{"formula": "ZrCaSeO6", "sg": "No. 149", "xc": "PBEsol", "static ε_r": 16}
{"formula": "Ge2N2O", "sg": "No. 44", "case": "+2% biaxial strain parallel to (100), zero out-of-plane strain", "xc": "PBEsol", "static ε_r": 8}
{"formula": "Al5AsSb4", "sg": "No. 82", "xc": "PBEsol", "static ε_r": 13}
{"formula": "ScCsSSe", "sg": "No. 160", "xc": "PBEsol", "static ε_r": 16}
{"formula": "Ba2YNbO6", "sg": "Fm-3m", "case": "-0.5% uniaxial strain along [111]", "xc": "PBEsol", "static ε_r": 80, "measured": "unstrained Ba2YNbO6 (Fm-3m): static permittivity = 29 (ceramic, 300 K, at 4.9 GHz)"}
{"formula": "YbLiSe2", "sg": "No. 166", "xc": "PBEsol", "static ε_r": 18}
{"formula": "IrRbS2", "sg": "No. 164", "xc": "LDA", "static ε_r": 11}
{"formula": "ringwoodite (Mg2SiO4)", "xc": "PBEsol", "static ε_r": 8, "measured": "Mg2SiO4 (forsterite, Pnma): static permittivity = 6.2 (298 K)"}